First-principles data

- CrLu₂O₁₂Th₃ [Cm, #8]: r2SCAN ΔH_f -3.46 eV per atom
- C₂Hf₃N [P-3m1, #164]: r2SCAN mass per unit volume 12.99 g/cm^3, energy above the convex hull of competing phases 15 meV per atom, cohesive energy (E_coh) 7.93 eV per atom, D(E_F) 0.15 per eV per atom